Calculated properties

Compound	Space group	Functional	Remark	Result
Bi1 Cd1 F6 Li1	No. 143	DFT (PBEsol)	-	hole mass (harmonic mean over directions) 1.659 m_e; shear modulus (Hill average) 31.35 GPa; Young's modulus (Hill average) 83.10 GPa; elastic constant C11 107.1 GPa; elastic constant C12 56.73 GPa
Hf1 O4 Zn2	No. 55	r2SCAN meta-GGA	-	hole mass (harmonic mean over directions) 1.464 m_e
Ag1 Cu1 S4 Si1 Zn1	No. 82	r2SCAN meta-GGA	-	hole mass (harmonic mean over directions) 0.592 m_e
Ba1 Br1 Se1	No. 71	DFT (PBEsol)	doubtful	hole mass (harmonic mean over directions) 1.922 m_e
Na2CuTaS4	I-42m	DFT (PBEsol)	-	hole mass (harmonic mean over directions) 1.592 m_e; elastic constant C11 50.72 GPa; elastic constant C12 34.87 GPa; elastic constant C13 32.76 GPa; elastic constant C33 65.46 GPa
Al2 Ca3 Te6	No. 146	DFT (PBEsol)	-	hole mass (harmonic mean over directions) 1.028 m_e; shear modulus (Hill average) 6.24 GPa; Young's modulus (Hill average) 16.85 GPa; elastic constant C11 30.22 GPa; elastic constant C12 23.12 GPa
Ba3 Ca1 O5 Sr1	No. 8	HSEsol+SOC	doubtful	hole mass (harmonic mean over directions) 0.913 m_e
ScInN2	R-3m	DFT-LDA	-	hole mass (harmonic mean over directions) 0.397 m_e
Cd1 In2 Li2 Se6 Zn1	No. 1	DFT (PBEsol)	-	hole mass (harmonic mean over directions) 0.387 m_e; shear modulus (Hill average) 15.27 GPa; Young's modulus (Hill average) 40.50 GPa; highest zone-centre vibration of the computed cell 395.1 cm⁻¹; energy of mixing from LiCdInSe3 and LiZnInSe3 in the Cm structure 0.988 meV/atom; Poisson's ratio (Hill average) 0.326
Ag2 Be1 Ge1 S4	No. 121	r2SCAN meta-GGA	doubtful	hole mass (harmonic mean over directions) 0.448 m_e
Na2 P1 Rb1	No. 59	r2SCAN meta-GGA	doubtful	hole mass (harmonic mean over directions) 1.289 m_e
O8 Sn1 Sr2 Ti2	No. 12	r2SCAN meta-GGA	doubtful	hole mass (harmonic mean over directions) 1.842 m_e